Q: What does rev-vdW-DF2 on r2SCAN+rVV10 geometries give for single Bi atom on free-standing monolayer 1H-WS2 with a V_WS6 vacancy complex (one W and its six S neighbours missing) (remark: the same calculation in r2SCAN+rVV10 missed its lab check; the empty opening is metastable)?
A: The E_b at the lowest-energy site, relative to the free atom (positive = bound) is 6.76 eV and the energy relative to an adatom on the pristine sheet at its deepest site is -6.43 eV.

Q: What does hybrid DFT (HSE06) give for interstitial H in wurtzite AlN (space group P63mc) (net spin 0 μB at charge +1 and 1 μB at charge 0, in a metastable form at charge 0) (remark: one charge is never the lowest (negative U); such values missed their lab check)?
A: The lattice relaxation energy in charge state +1, starting from the relaxed structure of charge state 0 is 1.74 eV, the dimensionless Huang–Rhys coupling constant S for the defect relaxing in charge state +1 from its charge 0 geometry is 33, the ħω_eff, charge state q = +1, along the +1/0 configuration coordinate is 49 meV, the ħω_eff, charge state q = 0, along the +1/0 configuration coordinate is 39 meV and the emission linewidth at 0 K for hole capture by the 0 charge state is 0.68 eV.

Q: What does ωB97M-V//r2SCAN+rVV10 with a CCSD(T) cluster correction give for the etch step (*N)2(*NH)SiF + HF(g) → (*N)(*NH)SiF2 + *NH (HF breaking the Si-N back bond (to *N), with a neighbouring group of the surface as the proton's relay) on β-Si3N4(0001) with a NH2 coverage of 6.0 nm⁻² and a NH coverage of 6.0 nm⁻² (1.50 nm^2 surface supercell) (remark: not checked against measurements)?
A: The binding energy of the reactant on the surface before reaction (negative if bound) is -0.63 eV and the reaction energy relative to the separated reactants is 0.12 eV.

Q: What does PBEsol on HSE06 geometries give for Ag_Zn in wurtzite zinc(II) oxide (charge +1, spin 1, about Cs symmetry, nucleus: Zn with 4 O at 1.95 to 2.02 Å, 3.42 Å from the atom with the most spin, mean of 3 alike) (remark: the isotropic part lacks core polarization)?
A: The ⁶⁷Zn isotropic hyperfine interaction A_iso is -3.55 MHz and the ⁶⁷Zn anisotropic hyperfine constant b (A∥ = a + 2b) is -0.57 MHz.